At the r²SCAN level, Ca7 La1 Pt2 in C2 shows an E_form of -0.50 eV/atom.
According to HSE, GeSiTe3 in C2 has a calculated direct gap E_g^dir of 1.85 eV and a ρ of 4.43 g/cc.
At the SCAN level, O8 Sn2 Te1 Zn1 in C2/m shows a volume per atom of 11.7 Å^3/atom.
According to r²SCAN, Ca1 Ge1 Pt1 in P213 has an E_form of -0.94 eV/atom.
At the r²SCAN+U level, NiTiGe2O7 in P1 shows a ρ of 4.79 g/cc and an energy relative to competing phases of 41 meV/atom.
According to r²SCAN+rVV10, Cs1 P2 Sc1 Se6 in P213 has a calculated Kane energy E_P of the lowest direct interband transition of 0.05 eV.
According to r²SCAN, Be1 Mg1 S2 in Pca21 has a B_0 of 76 GPa.
At the HSE level, AlSb in Pa-3 shows a calculated VBM–CBM gap of 0.50 eV. Measurements on AlSb (sphalerite, F-43m) find a band gap of 1.58 eV (300 K, indirect).
At the r²SCAN level, a (02-21) slab of Ir1 Nd1 Os3 Sb12 in R-3 shows a work function Φ of 4.54 eV.
According to r²SCAN+rVV10, Al1 Cd2 Li1 Te4 in Pmn21 has a volume per atom of 32.1 Å^3/atom.
At the r²SCAN level, B2 Hf2 N1 in R-3m shows a ρ(300 K) for 8 nm × 8 nm wire from r2SCAN of 25.9 micro-ohm cm.
At the r²SCAN with spin-orbit coupling, by independent particles and with the shift to HSE06's gap, at long wavelengths level, Cu1 Hg1 I1 Te1 in Pmma (gap: HSE06, wavelength: 589, thickness: 30) shows a long-wavelength refractive index (IPA + SOC) of 2.76 and a static-limit birefringence Δn(0) at the independent-particle level (SOC included) of 0.419.
At the r²SCANh level, NaNbO3 in R3c shows an E_form of -2.75 eV/atom. Measurements on NaNbO3 (rhombic, Pbcm) find a formation enthalpy of -1325 kJ/mol (298 K).
At the r²SCAN level, Ag1 O4 Pt1 Rh1 in P2/m shows a volume per atom of 13.4 Å^3/atom.
According to r²SCAN, RbBa4Zr4N8F in P4/nmm has a volume per atom of 18.9 Å^3/atom.
According to r²SCAN, Ac1 Ca4 Ir1 in I4/m has a B_0 of 22 GPa.
At the r²SCAN level, Sc3Mg7N2 in R-3m shows a ρ(300 K) for 8 nm × 8 nm wire from r2SCAN of 21.4 micro-ohm cm and a density × phonon-limited electrical resistivity at 300 K of 33.0 μΩ cm g/cm³.
According to r²SCAN, Ag9 C3 Ti4 in R-3m has a shear modulus of elasticity of 53 GPa and a Young's modulus (Y) of 140 GPa.
According to r²SCAN+rVV10, PbYMn2Te8 in P4mm has a ρ of 6.26 g/cc, an energy relative to competing phases of 71 meV/atom, a cohesive energy (E_coh) of 3.44 eV/atom and a total density of states (TDOS) at E_F of 0.42 per eV per atom.
According to r²SCAN, without spin-orbit coupling, over all directions, θ-Al2O3 in C2/m has an average electron effective mass of 0.40 m_0.
According to HSE, K1 Nb1 Te2 in P31m has a calculated direct gap E_g^dir of 1.10 eV.
At the r²SCAN level, Li3UO3N in Imm2 shows a calculated VBM–CBM gap of 1.52 eV.
According to r²SCAN+rVV10, the (001) surface of Hf2Si3 in I-4m2 has a surface energy γ of 2.06 J/m2.
At the r²SCAN+rVV10 level, Au3 Ge5 P6 in I-43m shows a shear modulus of elasticity of 44 GPa and a Young's modulus (Y) of 112 GPa.
At the r²SCAN level, the (100) surface of Cd3Te2S in Cmc21 shows an ionisation energy of 5.85 eV.
According to r²SCAN, a (1 0 0) slab of Ir4 Si5 in P21/m has a work function Φ of 4.65 eV.
According to r²SCAN, Au1 In1 Te4 Zn2 in I-42m has a net magnetization of 0.00 μB/atom.
According to r²SCAN, Cd1 Pr1 Rb1 S3 in P63mc (remark: 4f levels left out) has a calculated VBM–CBM gap of 2.48 eV.
At the HSE level, Ga2 O5 Pb1 in P21/c shows a calculated direct gap E_g^dir of 2.29 eV, a ρ of 6.98 g/cc and an energy relative to competing phases of 75 meV/atom.
According to r²SCAN, kyawthuite (BiSbO4) in C2/c has a net magnetization of 0.00 μB/atom.
According to r²SCAN, Os1 P1 Ta1 in F-43m has a net magnetization of 0.00 μB/atom.
At the r²SCAN+DMFT at 600 K, paramagnetic, with an assumed rate for phonons level, 4H-barium ruthenate (double counting: following, bands: r2scan, kelvin: 600) shows a DMFT resistivity at 600 K of 272 micro-ohm cm.